Simulation summary

PBEsol+DMFT gives Mn2CoPt2Pd3 [Amm2] (at 20 GPa) a long-time d-shell moment in the paramagnet (maximum over sites) of 3.667 μ_B and a max. instantaneous d moment of 3.812 μ_B.
PBEsol+DMFT gives the Li-Ti-Ir-Sn compound LiTiIrSn [F-43m, no. 216] a long-time d-shell moment in the paramagnet (maximum over sites) of 0.039 μ_B and a max. instantaneous d moment of 1.605 μ_B.
PBEsol+DMFT predicts that Fe2TeSeS2 [Pm, no. 6] (+3% biaxial strain parallel to (100)) has a long-time d-shell moment in the paramagnet (maximum over sites) of 0.319 μ_B and a max. instantaneous d moment of 1.687 μ_B.
PBEsol+DMFT predicts that titanium zirconium molybdenum selenide (Ti2ZrMoSe8) [C2/m, no. 12] (+3% biaxial strain parallel to (100), zero out-of-plane strain) has a long-time d-shell moment in the paramagnet (maximum over sites) of 1.573 μ_B and a max. instantaneous d moment of 2.281 μ_B.
PBEsol+DMFT predicts that the Ti-Cr-Ir-Zn compound TiCrIrZn [F-43m, no. 216] (uniaxial strain ∥ [001]: -1%) has a long-time d-shell moment in the paramagnet (maximum over sites) of 3.086 μ_B and a max. instantaneous d moment of 3.391 μ_B.
PBEsol+DMFT gives the Co-Pd-Al compound CoPd6Al [P4/mmm, no. 123] (remark: not the ground state) a long-time d-shell moment in the paramagnet (maximum over sites) of 1.839 μ_B and a max. instantaneous d moment of 1.963 μ_B.
PBEsol+DMFT predicts that the Al-Nb-Mo compound Al3NbMo4 [P4/mmm, no. 123] (-1.5% biaxial strain parallel to (100)) has a long-time d-shell moment in the paramagnet (maximum over sites) of 0.110 μ_B, a max. instantaneous d moment of 1.759 μ_B and a m*/m_band of 1.122.
PBEsol+DMFT predicts that the Ta-Ni compound TaNi7 [C2/m, no. 12] has a long-time d-shell moment in the paramagnet (maximum over sites) of 0.264 μ_B, a max. instantaneous d moment of 1.035 μ_B and a m*/m_band of 1.738.
PBEsol+DMFT predicts that cobalt platinum nickel germanide (CoPtNi2Ge2) [P4mm, no. 99] (in the PdPtNi2Ge2 lattice) has a long-time d-shell moment in the paramagnet (maximum over sites) of 0.621 μ_B, a max. instantaneous d moment of 1.509 μ_B and a m*/m_band of 1.857.
PBEsol+DMFT predicts that Mn2Co3In [Cmmm] (on the lattice of Mn2Co3Al) has a long-time d-shell moment in the paramagnet (maximum over sites) of 3.070 μ_B and a max. instantaneous d moment of 3.330 μ_B.
PBEsol+DMFT predicts that FeCo2Ge [P4/mmm] (+0.8% biaxial strain in the (001) plane) has a long-time d-shell moment in the paramagnet (maximum over sites) of 2.467 μ_B and a max. instantaneous d moment of 2.686 μ_B.
PBEsol+DMFT predicts that titanium tantalum vanadium carbide (Ti2TaV3C4) [P-3m1, no. 164] (P = 8 GPa) has a long-time d-shell moment in the paramagnet (maximum over sites) of 0.510 μ_B, a max. instantaneous d moment of 1.840 μ_B and a m*/m_band of 1.455.